Relaxed structures from a DFT study of PH3 adsorbed on bare amorphous HfO2

They can include metastable forms and reference structures, such as a clean host or a free molecule. Learned potentials proposed many of the starting structures, and made any amorphous part.

A slab (H9Hf28O59P), relaxed in r2SCAN+rVV10 with the first 49 atoms held:
97
Lattice="11.0452 0 0 -0.3012 10.8186 0 0 0 28" pbc="T T F"
H 3.936 6.808 5
O 4.146 7.473 5.655
H 0.503 1.544 6.021
H 2.618 3.776 6.006
O 1.034 0.885 6.479
O 1.971 3.436 6.627
H 6.892 8.544 6.691
O 1.544 9.102 6.869
O 9.528 8.735 7.066
Hf 3.057 7.979 7.209
H 4.377 10.627 7.22
O 2.018 6.307 7.3
O 4.565 9.685 7.311
O 6.901 8.257 7.61
Hf -0.088 9.996 7.559
O 10.165 4.413 7.75
Hf 2.333 1.742 7.914
O 4.261 1.958 7.916
Hf 1.026 4.792 7.981
H 6.879 6.044 7.958
O 9.872 0.572 8.287
O 6.962 5.309 8.578
O 7.571 2.533 8.751
Hf 8.725 8.243 8.782
O 1.72 0.124 8.932
Hf 5.617 9.168 9.042
O 1.548 3.061 9.13
Hf 8.717 4.309 9.109
O 3.958 7.954 9.117
Hf 5.618 2.347 9.356
O 9.403 6.454 9.389
O 10.53 9.066 9.431
O 5.564 0.263 9.567
Hf 8.797 1.012 9.78
O 7.66 9.826 9.836
O 0.983 5.385 9.872
O 5.046 4.194 9.951
O 6.887 7.56 9.973
O 9.74 2.813 10.215
Hf 6.206 5.764 10.69
O 1.466 8.172 10.661
Hf 0.733 10.249 10.7
Hf -0.152 6.857 10.828
Hf 0.517 3.438 10.92
O 7.726 4.499 10.956
O 4.279 2.079 11.061
O 6.846 1.814 11.203
Hf 3.387 7.977 11.179
O 5.192 9.052 11.168
O 9.953 0.19 11.288
O 4.153 6.129 11.335
O 0.998 1.501 11.384
O 2.825 10.183 11.498
Hf 5.105 0.282 11.631
O 10.301 5.051 11.604
Hf 3.988 3.958 11.731
O 9.414 8.088 11.843
Hf 7.378 8.723 11.751
O 2.014 4.156 12.169
O 6.753 6.893 12.413
Hf 7.427 3.094 12.641
O 5.739 4.425 12.639
O 6.662 10.446 12.576
O 0.474 9.929 12.765
O 0.481 6.829 12.924
Hf 10.752 1.041 13.032
O -0.066 3.135 13.194
O 3.059 8.125 13.265
O 8.755 1.662 13.405
O 4.432 0.286 13.51
O 3.781 2.919 13.547
Hf 10.342 5.138 13.592
O 8.359 4.7 13.702
Hf 10.24 8.567 13.799
O 7.903 8.665 13.943
Hf 2.308 10.169 13.9
Hf 1.914 3.329 14.04
O 1.547 1.275 14.132
O 6.292 2.458 14.198
Hf 7.535 6.521 14.201
Hf 7.633 10.781 14.269
O 3.368 5.248 14.449
Hf 2.023 6.815 14.361
O 9.664 10.447 14.441
O 9.54 6.778 14.636
Hf 5.069 4.147 14.768
O 0.882 4.979 14.847
O 0.974 8.525 14.889
Hf 4.907 1.054 15.316
O 6.206 5.734 15.35
O 6.613 0.107 15.693
O 3.115 10.573 15.679
O 4.483 2.845 16.132
H 4.652 8.249 16.437
P 3.433 7.589 16.674
H 3.897 6.582 17.546
H 2.855 8.478 17.594

A slab (H9Hf28O59P), relaxed in r2SCAN+rVV10 with the first 49 atoms held:
97
Lattice="11.0452 0 0 -0.3012 10.8186 0 0 0 28" pbc="T T F"
H 3.936 6.808 5
O 4.146 7.473 5.655
H 0.503 1.544 6.021
H 2.618 3.776 6.006
O 1.034 0.885 6.479
O 1.971 3.436 6.627
H 6.892 8.544 6.691
O 1.544 9.102 6.869
O 9.528 8.735 7.066
Hf 3.057 7.979 7.209
H 4.377 10.627 7.22
O 2.018 6.307 7.3
O 4.565 9.685 7.311
O 6.901 8.257 7.61
Hf -0.088 9.996 7.559
O 10.165 4.413 7.75
Hf 2.333 1.742 7.914
O 4.261 1.958 7.916
Hf 1.026 4.792 7.981
H 6.879 6.044 7.958
O 9.872 0.572 8.287
O 6.962 5.309 8.578
O 7.571 2.533 8.751
Hf 8.725 8.243 8.782
O 1.72 0.124 8.932
Hf 5.617 9.168 9.042
O 1.548 3.061 9.13
Hf 8.717 4.309 9.109
O 3.958 7.954 9.117
Hf 5.618 2.347 9.356
O 9.403 6.454 9.389
O 10.53 9.066 9.431
O 5.564 0.263 9.567
Hf 8.797 1.012 9.78
O 7.66 9.826 9.836
O 0.983 5.385 9.872
O 5.046 4.194 9.951
O 6.887 7.56 9.973
O 9.74 2.813 10.215
Hf 6.206 5.764 10.69
O 1.466 8.172 10.661
Hf 0.733 10.249 10.7
Hf -0.152 6.857 10.828
Hf 0.517 3.438 10.92
O 7.726 4.499 10.956
O 4.279 2.079 11.061
O 6.846 1.814 11.203
Hf 3.387 7.977 11.179
O 5.192 9.052 11.168
O 9.95 0.187 11.288
O 4.152 6.13 11.333
O 0.996 1.499 11.381
O 2.825 10.183 11.499
Hf 5.105 0.281 11.632
O 10.301 5.052 11.604
Hf 3.99 3.957 11.732
O 9.417 8.088 11.845
Hf 7.379 8.724 11.75
O 2.016 4.151 12.166
O 6.756 6.894 12.414
Hf 7.428 3.096 12.639
O 5.74 4.429 12.634
O 6.663 10.445 12.577
O 0.475 9.929 12.763
O 0.48 6.826 12.926
Hf 10.748 1.039 13.029
O -0.07 3.132 13.186
O 3.068 8.127 13.275
O 8.752 1.661 13.406
O 4.439 0.279 13.51
O 3.784 2.913 13.55
Hf 10.341 5.133 13.591
O 8.361 4.703 13.701
Hf 10.243 8.57 13.8
O 7.909 8.666 13.945
Hf 2.31 10.168 13.902
Hf 1.913 3.316 14.033
O 1.54 1.273 14.127
O 6.291 2.476 14.197
Hf 7.54 6.527 14.203
Hf 2.022 6.796 14.346
Hf 7.633 10.781 14.27
O 3.377 5.258 14.417
O 9.666 10.447 14.444
O 9.548 6.778 14.64
Hf 5.073 4.163 14.766
O 0.885 4.963 14.842
O 0.986 8.537 14.885
Hf 4.908 1.077 15.308
O 6.219 5.734 15.353
O 6.616 0.134 15.69
O 3.103 10.617 15.681
O 4.483 2.867 16.132
P 2.848 7.429 16.908
H 3.272 8.774 16.972
H 3.843 6.767 17.654
H 1.812 7.456 17.86

A slab (H9Hf28O59P), relaxed in r2SCAN+rVV10 with the first 49 atoms held:
97
Lattice="11.0452 0 0 -0.3012 10.8186 0 0 0 28" pbc="T T F"
H 3.936 6.808 5
O 4.146 7.473 5.655
H 0.503 1.544 6.021
H 2.618 3.776 6.006
O 1.034 0.885 6.479
O 1.971 3.436 6.627
H 6.892 8.544 6.691
O 1.544 9.102 6.869
O 9.528 8.735 7.066
Hf 3.057 7.979 7.209
H 4.377 10.627 7.22
O 2.018 6.307 7.3
O 4.565 9.685 7.311
O 6.901 8.257 7.61
Hf -0.088 9.996 7.559
O 10.165 4.413 7.75
Hf 2.333 1.742 7.914
O 4.261 1.958 7.916
Hf 1.026 4.792 7.981
H 6.879 6.044 7.958
O 9.872 0.572 8.287
O 6.962 5.309 8.578
O 7.571 2.533 8.751
Hf 8.725 8.243 8.782
O 1.72 0.124 8.932
Hf 5.617 9.168 9.042
O 1.548 3.061 9.13
Hf 8.717 4.309 9.109
O 3.958 7.954 9.117
Hf 5.618 2.347 9.356
O 9.403 6.454 9.389
O 10.53 9.066 9.431
O 5.564 0.263 9.567
Hf 8.797 1.012 9.78
O 7.66 9.826 9.836
O 0.983 5.385 9.872
O 5.046 4.194 9.951
O 6.887 7.56 9.973
O 9.74 2.813 10.215
Hf 6.206 5.764 10.69
O 1.466 8.172 10.661
Hf 0.733 10.249 10.7
Hf -0.152 6.857 10.828
Hf 0.517 3.438 10.92
O 7.726 4.499 10.956
O 4.279 2.079 11.061
O 6.846 1.814 11.203
Hf 3.387 7.977 11.179
O 5.192 9.052 11.168
O 9.946 0.167 11.287
O 4.139 6.125 11.344
O 0.985 1.493 11.376
O 2.829 10.193 11.49
Hf 5.107 0.279 11.628
O 10.292 5.045 11.587
Hf 3.969 3.953 11.742
Hf 7.379 8.721 11.749
O 9.419 8.079 11.853
O 2.003 4.17 12.187
O 6.749 6.896 12.415
O 6.66 10.434 12.584
Hf 7.405 3.091 12.65
O 5.718 4.436 12.655
O 0.484 9.895 12.773
O 0.491 6.824 12.886
Hf 10.732 1.02 13.016
O 10.954 3.11 13.201
O 3.062 8.15 13.257
O 8.742 1.646 13.404
O 4.441 0.313 13.506
O 3.746 2.985 13.619
Hf 10.328 5.113 13.565
O 8.355 4.687 13.696
Hf 10.246 8.561 13.802
O 7.929 8.661 13.943
Hf 2.343 10.181 13.907
O 1.521 1.226 14.09
Hf 1.857 3.258 14.108
O 6.269 2.464 14.184
Hf 7.551 6.52 14.198
Hf 1.982 6.799 14.282
Hf 7.643 10.765 14.272
O 9.68 10.437 14.452
O 3.416 5.392 14.647
O 9.558 6.763 14.615
Hf 5.058 4.209 14.816
O 0.866 5.001 14.796
O 1.011 8.445 14.934
Hf 4.956 1.095 15.313
O 6.28 5.717 15.379
O 6.64 0.125 15.696
O 3.099 10.683 15.673
O 4.611 2.869 16.206
P 1.859 2.828 16.864
H 2.378 1.641 17.405
H 0.557 2.771 17.418
H 2.405 3.796 17.722

A slab (H9Hf28O59P), relaxed in r2SCAN+rVV10 with the first 49 atoms held:
97
Lattice="11.0452 0 0 -0.3012 10.8186 0 0 0 28" pbc="T T F"
H 3.936 6.808 5
O 4.146 7.473 5.655
H 0.503 1.544 6.021
H 2.618 3.776 6.006
O 1.034 0.885 6.479
O 1.971 3.436 6.627
H 6.892 8.544 6.691
O 1.544 9.102 6.869
O 9.528 8.735 7.066
Hf 3.057 7.979 7.209
H 4.377 10.627 7.22
O 2.018 6.307 7.3
O 4.565 9.685 7.311
O 6.901 8.257 7.61
Hf -0.088 9.996 7.559
O 10.165 4.413 7.75
Hf 2.333 1.742 7.914
O 4.261 1.958 7.916
Hf 1.026 4.792 7.981
H 6.879 6.044 7.958
O 9.872 0.572 8.287
O 6.962 5.309 8.578
O 7.571 2.533 8.751
Hf 8.725 8.243 8.782
O 1.72 0.124 8.932
Hf 5.617 9.168 9.042
O 1.548 3.061 9.13
Hf 8.717 4.309 9.109
O 3.958 7.954 9.117
Hf 5.618 2.347 9.356
O 9.403 6.454 9.389
O 10.53 9.066 9.431
O 5.564 0.263 9.567
Hf 8.797 1.012 9.78
O 7.66 9.826 9.836
O 0.983 5.385 9.872
O 5.046 4.194 9.951
O 6.887 7.56 9.973
O 9.74 2.813 10.215
Hf 6.206 5.764 10.69
O 1.466 8.172 10.661
Hf 0.733 10.249 10.7
Hf -0.152 6.857 10.828
Hf 0.517 3.438 10.92
O 7.726 4.499 10.956
O 4.279 2.079 11.061
O 6.846 1.814 11.203
Hf 3.387 7.977 11.179
O 5.192 9.052 11.168
O 9.951 0.185 11.289
O 4.15 6.13 11.333
O 0.995 1.499 11.381
O 2.827 10.185 11.497
Hf 5.105 0.282 11.631
O 10.299 5.054 11.604
Hf 3.985 3.959 11.728
O 9.422 8.084 11.849
Hf 7.379 8.726 11.751
O 2.01 4.158 12.17
O 6.754 6.896 12.414
Hf 7.419 3.095 12.644
O 5.735 4.431 12.633
O 6.66 10.443 12.579
O 0.476 9.925 12.769
O 0.5 6.816 12.92
Hf 10.75 1.04 13.031
O -0.071 3.132 13.189
O 3.054 8.128 13.269
O 8.752 1.662 13.406
O 4.437 0.293 13.511
O 3.778 2.928 13.544
Hf 10.333 5.125 13.59
O 8.355 4.699 13.703
Hf 10.235 8.574 13.802
O 7.913 8.668 13.942
Hf 2.318 10.179 13.904
Hf 1.912 3.328 14.041
O 1.543 1.278 14.125
O 6.283 2.473 14.198
Hf 7.536 6.525 14.203
Hf 1.989 6.814 14.344
Hf 7.633 10.783 14.272
O 9.668 10.449 14.446
O 3.356 5.263 14.455
O 9.547 6.776 14.626
Hf 5.058 4.163 14.771
O 0.871 4.971 14.846
O 0.976 8.507 14.902
Hf 4.908 1.068 15.321
O 6.212 5.733 15.343
O 6.62 0.129 15.691
O 3.102 10.608 15.676
H 3.864 7.661 15.827
O 4.471 2.858 16.128
H 2.506 6.372 16.786
H 2.363 8.445 17.037
P 3.369 7.457 17.148
